DFT results

According to PET-MAD (a learned potential, unrelaxed), substitutional Sb on Si site 2 (3 Ti and 2 Si neighbors) in the film of the amorphous Ti0.33Si0.67/Si contact (sample 3) has an E_seg relative to the bulk of -0.937 eV. According to HSE06 + SOC, Sb substituting for Ge in plane 4 (site 3, 1 Ge and 3 Si neighbors) at the a-Ti0.50(Si,Ge)0.50/Si0.5Ge0.5 interface, sample 6 has an E_seg relative to the bulk of -0.594 eV and a change in electron barrier height (ΔΦB,n) of -0.707 eV. According to r2SCAN (VASP, relaxed), substitutional S on Si site 8 (9 Ti and 1 Si neighbors) in the film of the amorphous Ti0.50Si0.50/Si contact (sample 14) has an E_seg relative to the bulk of -2.59 eV, a change in electron barrier height (ΔΦB,n) of 0.048 eV and a volume expansion caused by the dopant of 2.23 Å^3. At the HSE06 + SOC level, B for Si in plane 3 (site 1, with 4 Si as neighbours) at a contact of amorphous Ti0.50Si0.50 on Si, wide sample 1 shows an E_seg relative to the bulk of -1.14 eV and a change in electron barrier height (ΔΦB,n) of 0.194 eV. According to r2SCAN (VASP, relaxed), the S dopant occupying the Ge position surrounded by 8 Ti and 1 Si within amorphous Ti0.62(Si,Ge)0.38 in contact with Si0.5Ge0.5 (site 10 of sample 1) has an E_seg relative to the bulk of -3.17 eV, a change in electron barrier height (ΔΦB,n) of 0.0175 eV and a volume expansion caused by the dopant of -3.37 Å^3. According to HSE06 + SOC, substitutional Ga on Si site 13 (6 Ti and 1 Si neighbors) in the film of the amorphous Ti0.50Si0.50/Si contact (sample 8) has an E_seg relative to the bulk of -0.892 eV and a change in electron barrier height (ΔΦB,n) of 0.0462 eV. According to r2SCAN (our DFT code, unrelaxed), the As-doped a-Ti0.33Si0.67/Si contact (sample 2, dopant on Si site 1 in plane 2, with 4 Si neighbors) has an E_seg relative to the bulk of -0.597 eV and a change in electron barrier height (ΔΦB,n) of -0.427 eV. At the r2SCAN (VASP, relaxed) level, As for Ge in plane 3 (site 3, with 3 Ge and 1 Si as neighbours) at a contact of amorphous Ti0.33(Si,Ge)0.67 on Si0.5Ge0.5, sample 3 shows an E_seg relative to the bulk of -0.317 eV, a change in electron barrier height (ΔΦB,n) of -0.755 eV and a volume expansion caused by the dopant of 0.135 Å^3. At the r2SCAN (VASP, relaxed) level, B substituting for Ge in plane 2 (site 3, 1 Ge and 3 Si neighbors) at the a-Ti0.33(Si,Ge)0.67/Si0.5Ge0.5 interface, sample 1 shows an E_seg relative to the bulk of -0.0447 eV, a change in electron barrier height (ΔΦB,n) of 0.508 eV and a volume expansion caused by the dopant of -13.0 Å^3. According to HSE06 + SOC, the In-doped a-Ti0.33Si0.67/Si contact (sample 2, dopant on Si site 1 in plane 3, with 4 Si neighbors) has an E_seg relative to the bulk of -0.511 eV and a change in electron barrier height (ΔΦB,n) of 0.316 eV. According to PET-MAD (a learned potential, unrelaxed), the P-doped a-Ti0.33Si0.67/Si contact (sample 4, dopant on Si site 1 in plane 3, with 4 Si neighbors) has an E_seg relative to the bulk of -0.267 eV. At the PET-MAD (a learned potential, unrelaxed) level, In for Si in plane 1 (site 3, with 3 Ni, 2 Ge and 1 Si as neighbours) at a contact of amorphous Ni0.50(Si,Ge)0.50 on Si0.5Ge0.5, sample 3 shows an E_seg relative to the bulk of 0.14 eV. At the r2SCAN (VASP, relaxed) level, Ga for Ge in plane 5 (site 5, with 3 Ge and 1 Si as neighbours) at a contact of amorphous Ti0.50(Si,Ge)0.50 on Si0.5Ge0.5, wide sample 3 shows an E_seg relative to the bulk of -0.236 eV, a change in electron barrier height (ΔΦB,n) of 0.341 eV and a volume expansion caused by the dopant of -0.792 Å^3. According to PET-MAD (a learned potential, unrelaxed), the As-doped a-Ni0.50Si0.50/Si contact (sample 4, dopant on Si site 3 in plane 2, with 4 Si neighbors) has an E_seg relative to the bulk of -0.281 eV. At the r2SCAN (VASP, relaxed) level, the As-doped a-Zr0.50Si0.50/Si contact (sample 2, dopant on Si site 1 in plane 4, with 4 Si neighbors) shows an E_seg relative to the bulk of -0.534 eV, a change in electron barrier height (ΔΦB,n) of -0.294 eV and a volume expansion caused by the dopant of -4.76 Å^3. According to PET-MAD (a learned potential, unrelaxed), substitutional Se on Ge site 11 (4 Ti neighbors) in the amorphous Ti0.50(Si,Ge)0.50 contact layer on Si0.5Ge0.5 (wide sample 9) has an E_seg relative to the bulk of -2.68 eV. At the PET-MAD (a learned potential, unrelaxed) level, Al_Si at the a-Ti0.50(Si,Ge)0.50/Si0.5Ge0.5 contact (sample 3, plane 2, site 2, neighbours: 2 Ge, 2 Si) shows an E_seg relative to the bulk of -0.17 eV. According to PET-MAD (a learned potential, unrelaxed), the In-doped a-Ti0.50(Si,Ge)0.50/Si0.5Ge0.5 contact (sample 1, dopant on Ge site 1 of the film, next to 1 Ti, 3 Ge and 1 Si) has an E_seg relative to the bulk of -0.621 eV. According to r2SCAN (VASP, relaxed), an amorphous Ti0.50Si0.50 contact on Si (sample 11) with Se at void site 1 of the film, next to 2 Ti and 4 Si atoms has an E_seg relative to the bulk of -1.72 eV, a change in electron barrier height (ΔΦB,n) of -0.0404 eV and a volume expansion caused by the dopant of 14.2 Å^3. At the HSE06 + SOC level, P for Si in plane 1 (site 1, with 4 Si as neighbours) at a contact of amorphous Zr0.50Si0.50 on Si, sample 3 shows an E_seg relative to the bulk of -0.769 eV and a change in electron barrier height (ΔΦB,n) of -0.145 eV. At the r2SCAN (VASP, relaxed) level, the B-doped a-Zr0.50Si0.50/Si contact (sample 1, dopant on Si site 3 in plane 3, with 4 Si neighbors) shows an E_seg relative to the bulk of -0.175 eV, a change in electron barrier height (ΔΦB,n) of 0.489 eV and a volume expansion caused by the dopant of -12.0 Å^3. According to r2SCAN (VASP, relaxed, k points: 4, spin orbit: False), substitutional Sn on Si site 8 (8 Ti and 1 Si neighbors) in the film of the amorphous Ti0.62Si0.38/Si contact (sample 2) has an E_seg relative to the bulk of 0.73 eV, a change in electron barrier height (ΔΦB,n) of 0.0444 eV and a volume expansion caused by the dopant of 5.23 Å^3.